Calculated properties

## vacant O site near the interface of SiO$_{2}$ on 4H-SiC (0001) and (000-1), 2.6 Å into the amorphous SiO2 from interface 2, the C face, (000-1), of 4H-SiC against SiO2, total charge 0, reaction: Si-Si + H2O → Si-OH + H-Si
r2SCAN+rVV10 results
remark: one path at one site in one model; the reactants have a lower arrangement; not checked against measurements
energy of the initial state relative to the neutral site alone and H2O in the gas: -0.29 eV

## regular Si-Si bond near the SiO$_{2}$/relaxed Si$_{0.25}$Ge$_{0.75}$(001) interface, 0.7 Å into the Si0.25Ge0.75 from interface 2, total charge 0, reaction: Si-Si + H2O → Si-OH + H-Si
r2SCAN+rVV10 results
remark: one path at one site in one model; the bonds that change differ from those named; the reactants have a lower arrangement; not checked against measurements
energy of the initial state relative to the neutral site alone and H2O in the gas: -0.18 eV